DFT results

KPbBiBr6 (P-31c, #163) | DFT-HSE06 | calculated min. direct gap: 3.77 eV | calculated fundamental gap including spin–orbit effects: 2.90 eV | calculated spin-orbit-corrected direct band-gap energy: 2.90 eV
C8H18Cl2N2O2Zn (P-1) | r2SCAN+rVV10 | shear modulus of elasticity: 5.7 GPa | Young modulus: 15.2 GPa | Poisson's ratio: 0.33 | mass density: 1.72 g/cm³ | bulk modulus (K): 14.2 GPa | universal anisotropy factor AU: 4.2
C15H14N2OS2 (P-1) | r2SCAN+rVV10 | electron m* (∥ a): 3.4 m_e | effective electron mass along a direction 5° from [010]: 42 m_e
Ruddlesden-Popper Nd4Co3O10 (P2_1/c, #14) | r2SCAN+U | mean Bader charge on neodymium atoms: 2.19 e | mean Bader charge on cobalt atoms: 1.48 e | mean Bader charge on oxygen atoms: -1.32 e